Simulation summary

Q: What does GGA-PBEsol give for higher manganese silicide Mn4Si7 (under uniaxial strain of +0.8% in the [001] direction)?
A: The computed E_gap is 0.79 eV.
In experiments on unstrained Mn4Si7 (P-4c2), the band gap is 0.6 eV (from intrinsic conduction above 500 C, compositions MnSi1.73 to MnSi1.75).

Task: estimate the GGA-PBEsol result for HfPd7 (space group Fm-3m) (at 4.5 GPa).
Answer: computed E_gap 0.00 eV